First-principles data

Compound & Symmetry & Method & Result \\
\hline
monoclinic Cs5KH6 & No. 12 & r2SCAN+rVV10 & electron effective mass at 8° from c* 0.46 m0; electron m* at 8° relative to the a axis 0.52 m0; electron effective mass along b 0.55 m0 \\
monoclinic MnSbS2Cl & No. 12 & r2SCAN meta-GGA & energy above hull (E_hull) 0.0 meV atom⁻¹; atomisation energy per atom 3.47 eV atom⁻¹; theoretical density 4.07 g/cc; formation energy with SOC -0.870 eV atom⁻¹ \\
tetragonal RbLaTiO4 & No. 129 & r2SCAN meta-GGA & formation energy -3.23 eV atom⁻¹ \\
monoclinic Cu5Ga & No. 12 & r2SCAN meta-GGA & real part of the dielectric constant at a wavelength of 633 nm -13; ε″(633 nm) 3.9 \\
orthorhombic Cs2RbOCl & No. 63 & r2SCAN+SOC & magnitude of the valence-band spin splitting 0.00 meV; VB spin-splitting coefficient α 0.00 eV Å; conduction-band spin splitting 0.00 meV; linear spin-splitting coefficient of the conduction band 0.00 eV Å \\
monoclinic Co2Ta2O7 & No. 12 & r2SCAN+U & magnitude of e²qQ/h at the Ta site 338 MHz; highest NQR transition frequency for Ta 71.6 MHz \\
monoclinic RhSnS3 & No. 11 & r2SCAN+rVV10 & real part of the dielectric constant at a wavelength of 633 nm 6.6; ε″(633 nm) 13 \\
trigonal CsHgSbCl6 & No. 149 & r2SCAN+rVV10 & Sb 5p electron count per atom (filled states) 1.9; Cl 3p electron count per atom (filled states) 5.5; centroid of the occupied Cl 3p PDOS (E_VBM = 0) -2.16 eV \\
orthorhombic Sc4BiAs2 & No. 63 & r2SCAN meta-GGA & As 4s electron count per atom (filled states) 1.6; centre of gravity of the occupied As 4s states with respect to the Fermi energy -11.42 eV; As 4p electron count per atom (filled states) 4.1; centre of gravity of the occupied As 4p states with respect to the Fermi energy -3.38 eV \\
Mg2HfPt9 & P4/mmm & r2SCAN meta-GGA & Hf 5d electron count per atom (filled states) 3.0; centre of gravity of the occupied Hf 5d states with respect to the Fermi energy -3.79 eV; Pt 5d electron count per atom (filled states) 9.0; centre of gravity of the occupied Pt 5d states with respect to the Fermi energy -3.39 eV \\
cubic La3Co4Ge4 & No. 217 & r2SCAN meta-GGA & net spin moment 0.00 μB/atom \\
trigonal BaCaMg2Ge2 & No. 164 & r2SCAN meta-GGA & formation energy -0.59 eV atom⁻¹ \\